Task: estimate the r2SCAN+rVV10 result for a surface Zn atom (bonded to 4 O, and to F of the adsorbate; 1.3 Å below the adsorbate-free surface's top heavy atom) beside reacted F2 (split into F (on Ga and Zn) and F (on Ga)) on a-InGaZnO4 with OH coverage of 6.9 nm⁻² (areal coverage of 0.86 per square nanometer) (remark: one small patch, and a learned potential made the glass; the surface is metastable, as it has a lower form; other products may be lower).
Answer: shortest Zn–O bond length 1.95 angstrom, largest bonded Zn–O distance 2.10 angstrom and bond length between surface Zn and adsorbate F 2.09 angstrom

Task: estimate the HSE06 result for an N vacancy near the interface of Si3N4 on polar GaN surfaces (1.4 Å into amorphous Si3N4 from interface 2 (N face, (000-1), of GaN), site bonded to 3 Si) (remark: one site in one model; not converged with the cell's size; this method missed its lab check).
Answer: (+1/-1) charge transition level above the VBM of GaN 2.75 eV, CTL (+1/-1) depth below the GaN CBM 0.46 eV, trap energy ET − EV for the +1/-1 transition, with respect to the a-Si3N4 valence band 2.43 eV and energy from the +1/-1 transition level up to the amorphous Si3N4 CBM 2.01 eV

Q: What does r2SCAN + T-matrix and Boltzmann transport give for a vacancy on N's site in wurtzite aluminum nitride in P63mc, hexagonal (q = +1, n_def = 1 × 10²⁰ cm⁻³, no scattering by free carriers) (remark: this method missed its lab check on dopants that give free carriers; the defect's scattering is probably a little low; a lower structure may have been missed; this charge state may not be the stable one)?
A: The average inverse relaxation time for phonon-defect scattering at 2 THz is 0.36 ns⁻¹, the average inverse relaxation time for phonon-defect scattering at 3 THz is 2.1 ns⁻¹, the average inverse relaxation time for phonon-defect scattering at 4 THz is 10 ns⁻¹, the average inverse relaxation time for phonon-defect scattering at 6 THz is 120 ns⁻¹, the average inverse relaxation time for phonon-defect scattering at 8 THz is 94 ns⁻¹ and the average inverse relaxation time for phonon-defect scattering at 12 THz is 99 ns⁻¹.

Task: estimate the HSE06-D3(BJ)//r2SCAN+rVV10 result for the reaction Pb (adatom) + Si (top layer) → Pb (top layer) + Si (adatom) (an adatom's exchange into the top layer) on clean silicon (001) 2×1 surface under an equibiaxial in-plane strain of −1.5% (2.29 nm² surface cell) (remark: not checked against measurements; a higher saddle may lie on the way; a structure isn't fully relaxed).
Answer: Ea 1.49 eV and reverse activation barrier Ea(rev) 1.08 eV

Task: estimate the ωB97X-D3(BJ) result for gaseous Se(SiH3)2 (name: bis(silyl)selenium).
Answer: Hirshfeld charge on Se -0.15 e and Hirshfeld charge on each silyl ligand 0.07 e

Task: estimate the r2SCAN+rVV10 result for Cu3/Cu(100) (most stable configuration found, no reaction with the surface) (remark: this method missed its lab check).
Answer: Eb = [n E_adatom/slab − E_cluster/slab − (n − 1) E_slab]/n 0.27 eV, binding energy of one atom to the rest of the adsorbed cluster, relative to an isolated adatom (positive if bound) 0.44 eV, excess energy per atom relative to the bulk metal 0.46 eV and binding energy per atom relative to free atoms (positive = bound) 3.68 eV

Task: estimate the optB88-vdW//r2SCAN+rVV10 result for the reaction butanal → butanal* (bound by its C and its O) on Cu2O(100) with 5.6×10¹⁴ cm⁻² bridging OH (copper native oxide model) (1.43 nm² supercell) (remark: not checked against measurements).
Answer: ΔE_rxn (separated reactants → adsorbed products) -0.82 eV

Task: estimate the r2SCAN result for Se-doped InP (F-43m, 7.3×10²⁰ cm⁻³, 3.7% of P sites substituted) (neutral dopant in a periodic supercell, lattice parameters fixed at undoped r2SCAN+rVV10 values, -43m site symmetry) (remark: not checked against measurements).
Answer: average Se nearest-neighbor distance 2.700 angstrom, Se displacement from the substitutional site 0.00 angstrom and average distance from the original host atom to its nearest neighbors before substitution 2.549 angstrom